DFT results

Crystal; System; Theory; Remark; Result
Si-C bond oxidation by H2O2(aq) (low-k organosilicate, cluster model Si(OSiH3)(OH)2-CH3); 3 further explicit waters, etchant at 1 mol/L, multistep oxidation; ωB97M-V/C-PCM//B3LYP-D4; "this method missed its lab check; the change with temperature is unreliable; probably too high, as this functional overestimates saddles with a long O-O bond"; decadic logarithm of the Eyring–Polanyi rate per bond in s⁻¹ at 80 °C with etchant at 1 mol dm⁻³ -14.3
bare anatase TiO2(001); "etch step *TiF2 + HF(g) → *TiF2-F + H (on 1 F) (HF splitting its H-F bond; once the site has reacted with 2 HF), 1.28 nm² cell"; RPBE//r²SCAN+rVV10; "not checked against measurements; a barrierless path may exist; a higher saddle may lie on the way; a lower path may exist; the saddle may be that of another motion; the surface is metastable, as it has a lower form"; "activation barrier relative to the adsorbed state 0.80 eV; TS energy relative to separated reactants 0.53 eV"
bare α-Al2O3(0001); ordered monolayer of the carboxylic acid C12H22O2 (R-COOH → RCOO* + H*, R = undec-10-enyl, H* on a surface anion), 3.41 molecules per nm², 2 per cell; r²SCAN+rVV10 on rev-vdW-DF2 geometries; "this kind of calculation missed its lab check; such changes were mostly too negative"; work function shift ΔΦ on coating (vacuum-level step, excluding band bending) -0.60 eV
Ge(111), with one H on each top Ge atom; etch step (*Ge)GeF3 + HF(g) → *GeH + GeF4(g) (HF breaking the last Ge-Ge back bond), 1.25 nm² cell; HSE06-D3(BJ)//r²SCAN+rVV10; its k-points omit Γ, so the gap may be too wide; "calculated pre-reaction bandgap of the thin slab with surface states 1.82 eV; highest occupied level of the slab relative to the vacuum level before reaction -5.74 eV; E_LUMO (slab, before reaction, vs. vacuum) -3.93 eV; calculated HOMO–LUMO gap of the thin slab at the transition state, including surface states 1.83 eV; calculated Eg (thin slab with surface states, after the step, any gaseous product desorbed) 1.82 eV; E_HOMO of the reacted slab (E_vac = 0, any gas product removed) -4.87 eV"
cleavage of the indium-nitrogen (In-N) bond of the InN model cluster InF2(H2O)-NHIn(OH)2(H2O) by H2O2 in water, the O-O bond of H2O2 remaining whole; 3 further explicit waters, etchant at 1 mol/L, a path on which the metal first binds the new group; r²SCAN-D4/SMD//B3LYP-D4; "this method missed its lab check; the change with temperature is unreliable; the metal has fewer neighbors than in many solids, so may react far more easily than its film; the metal may hold too few waters; ωB97M-V's barriers on metals are below measured ones; forms with a further bridge, which can be much lower, were left out"; decadic logarithm of the Eyring–Polanyi rate per bond in s⁻¹ at 80 °C with etchant at 1 mol dm⁻³ 3.4
C2H6 adsorbed on Ir(100); -; optB88-vdW//rev-vdW-DF2; the same calculation in rev-vdW-DF2 missed its lab check on binding energies; "Gibbs adsorption energy within the harmonic approximation at 200 °C and 10 Pa 0.60 eV; Gibbs adsorption energy within the harmonic approximation at 300 °C and 10 Pa 0.79 eV; Gibbs adsorption energy within the harmonic approximation at 400 °C and 10 Pa 0.98 eV"
amorphous HfO2 with 6.7 F per nm²; "surface Hf atom (bonded to 5 O and F, and to F of the adsorbate; 3.3 Å below the adsorbate-free surface's top heavy atom) beside intact adsorbed MoF6, coverage 0.84 per nm²"; PBEsol ΔSCF on r²SCAN+rVV10 geometries; "its lab check passed, but had no case like this; one small patch, and a learned potential made the glass; the surface is metastable, as it has a lower form; a bond of the surface opens; less sure for a transition metal in a compound"; Hf 4f7/2 CLS relative to the substrate component 0.48 eV
clean 2×1-reconstructed Si(001); reaction GeH3C4H9(g) → GeH2C4H9* + H* (dissociative adsorption) at neighbouring atoms of two dimers in one row (bare Si and bare Si), 2.36 nm² cell; RPBE//r²SCAN+rVV10; not checked against measurements; reactant adsorption energy (negative if bound) 0.12 eV
antipolar orthorhombic (Pbca) HfO2 with Si on 3.12% of the cation sites and Ti on 3.12% of the cation sites; stress-free, one quasi-random Hf30SiTiO64 cell; r²SCAN+rVV10; -; V per cation 32.52 Å3
otherwise H-covered Ge(001)-2×1; "reaction SiH3CH3(g) → SiH3* + CH3* (dissociative adsorption; SiH3 goes to the Sn atom and CH3 to the Ge atom) at neighbouring atoms of two dimers in one row (bare Ge and bare Sn), 2.56 nm² cell"; rev-vdW-DF2//r²SCAN+rVV10; r2SCAN+rVV10 missed its lab check on barriers; "activation barrier relative to the adsorbed state 1.43 eV; transition state energy with respect to the isolated reactants 0.98 eV; reverse activation energy 2.07 eV; Ea,overall (largest energy increase from any state to a later one) 1.43 eV"
an O vacancy near the interface of Al2O3 on In-terminated InAs(001); 4.5 Å into the amorphous Al2O3 from interface 2, the lower cation-terminated (001) face of InAs against Al2O3, at a site bonded to 3 Al; HSE06; one site in one model; "spin-only total magnetic moment of the supercell, charge state +2 0.00 μ_B; shortest Al-Al distance across the vacancy in charge state +2 3.36 Å"
amorphous In-Ga-Zn oxide (In:Ga:Zn = 1:3:6); "Zn atom (bonded to 4 O; 3.21 Å from the defect) at an O vacancy (charge +2; the missing O was bonded to 1 Ga and 3 Zn; nearest metals Zn at 2.0 Å, Zn at 2.1 Å, Zn at 2.1 Å, Ga at 2.5 Å and Zn at 3.2 Å)"; HSE06 on r²SCAN geometries; "such values missed their lab check; a learned potential made the glass"; electric quadrupole interaction constant C_Q(⁶⁷Zn) 19.6 MHz